Crystal & Case & Theory & Remark & Result \\
\hline
stack of ZrO$_{2}$ (monoclinic, (010) orientation) between TiN(001) electrodes with its oxygen content raised by 5.5 atoms/nm² & interstitial H (3.3 Å into the electrode from the electrode's outer plane; nearest its centre are H at 0.0 Å, Ti at 1.8 Å and Ti at 1.8 Å) in a stack & PBEsol on r2SCAN geometries & atoms' shifts narrowly missed their lab check; one small model of the interface; a lower structure may be missing & change in N 1s binding energy on introducing the defect (initial-state model, 3-atom average at 3.5 Å from the defect centre) -0.02 eV \\
Si$_{3}$N$_{4}$/Si(001) interface & interstitial H (charge 0; spin moment 1 μB; 0.3 Å into the Si from the interface; nearest its centre are H at 0.0 Å, N at 1.0 Å and Si at 2.3 Å) in a stack & PBEsol on HSE06 geometries & atoms' shifts narrowly missed their lab check; one small model of the interface; the H stays a proton, with its electrons on the stack's own atoms & initial-state shift in the 1s binding energy of one nitrogen atom caused by the defect centered 3.3 Å away -0.15 eV; initial-state shift in the 2p binding energy of one silicon atom caused by the defect centered 3.4 Å away 0.00 eV; initial-state shift in the 2p binding energy of one silicon atom caused by the defect centered 3.5 Å away 0.03 eV \\